Simulation summary

CuMg2AlSe4 [I-42m]
functional: r²SCAN with HSE06 band edges
p type limit above valence band: 0.68 eV
n type limit below conduction band: 1.03 eV

orthorhombic ScInS3 [Cmc21, no. 36]
functional: r²SCAN+rVV10 with HSE06 band edges
p type limit above valence band: 0.48 eV
n type limit below conduction band: 0.19 eV

tetragonal MgGa2SiAs4 [I-42m, no. 121]
functional: r²SCAN with HSE06 band edges
p type limit above valence band: 0.57 eV
n type limit below conduction band: 0.43 eV

cubic MgCd3Te4 [P-43m, no. 215]
functional: r²SCAN+rVV10 with HSE06 band edges
p type limit above valence band: 0.01 eV
n type limit below conduction band: -0.10 eV

wurtzite CdTe [P63mc]
functional: r²SCAN+rVV10 with HSE06 band edges
p type limit above valence band: -0.36 eV
n type limit below conduction band: -0.26 eV

cubic CdSe [F-43m, no. 216]
functional: r²SCAN+rVV10 with HSE06 band edges
p type limit above valence band: -0.21 eV
n type limit below conduction band: -0.91 eV

BaCu2Se2 [Pnma]
functional: r²SCAN with HSE06 band edges
p type limit above valence band: -0.61 eV
n type limit below conduction band: 1.25 eV

trirutile Li2GeF6
functional: r²SCAN with HSE06 band edges
remark: only lower bounds
p type limit above valence band: 0.45 eV

orthorhombic Li2MgBr4 [Cmmm, no. 65]
functional: r²SCAN with HSE06 band edges
p type limit above valence band: 0.99 eV
n type limit below conduction band: 1.48 eV

tetragonal BaAgSF [P4/nmm, no. 129]
functional: r²SCAN with HSE06 band edges
p type limit above valence band: -0.24 eV
n type limit below conduction band: 1.09 eV

Pb5Ti5O14 [P1]
functional: r²SCAN with HSE06 band edges
remark: Its two limits cross in one growth, so at every Fermi level some native defect's formation energy is below zero, and by these energies the crystal would disorder or decompose in that growth
p type limit above valence band: 1.89 eV
n type limit below conduction band: 2.86 eV

tetragonal Sn3O4 [P42/mbc, no. 135]
functional: r²SCAN with HSE06 band edges
remark: only lower bounds
p type limit above valence band: -0.08 eV
n type limit below conduction band: 0.09 eV

chalcopyrite MgGeAs2
functional: r²SCAN with HSE06 band edges
p type limit above valence band: 0.15 eV
n type limit below conduction band: 0.10 eV

tetragonal BaTe2 [I4/mcm, no. 140]
functional: r²SCAN+rVV10 with HSE06 band edges
p type limit above valence band: -1.15 eV
n type limit below conduction band: 0.28 eV

triclinic CuZn3InS5 [P1, no. 1]
functional: r²SCAN with HSE06 band edges
p type limit above valence band: 0.51 eV
n type limit below conduction band: 0.63 eV

β-CaB4O7
functional: r²SCAN with HSE06 band edges
remark: only lower bounds
p type limit above valence band: 1.22 eV
n type limit below conduction band: 3.43 eV

orthorhombic Zn7P10 [Fdd2, no. 43]
functional: r²SCAN with HSE06 band edges
p type limit above valence band: 0.48 eV
n type limit below conduction band: 0.33 eV

tetragonal Sr6Al7O16F [I-42d, no. 122]
functional: r²SCAN with HSE06 band edges
remark: only lower bounds
p type limit above valence band: 2.83 eV
n type limit below conduction band: -0.06 eV

trigonal Y2ScN3 [P-3m1, no. 164]
functional: r²SCAN with HSE06 band edges
p type limit above valence band: 0.05 eV
n type limit below conduction band: -2.41 eV

monoclinic Ba2GaGeN [P21/m, no. 11]
functional: r²SCAN+rVV10 with HSE06 band edges
p type limit above valence band: -0.38 eV
n type limit below conduction band: -0.76 eV

triclinic C17H16N2 [P-1, no. 2]
functional: r²SCAN+rVV10 with HSE06 band edges
p type limit above valence band: 1.18 eV
n type limit below conduction band: 0.43 eV

monoclinic NdB3O6 [C2/c, no. 15]
functional: r²SCAN with HSE06 band edges
remark: only lower bounds
p type limit above valence band: 1.23 eV
n type limit below conduction band: 2.33 eV

KTlO2 [R-3m]
functional: r²SCAN with HSE06 band edges
p type limit above valence band: 1.02 eV
n type limit below conduction band: -0.89 eV

cubic Mg3N2
functional: r²SCAN with HSE06 band edges
p type limit above valence band: 0.75 eV
n type limit below conduction band: -1.39 eV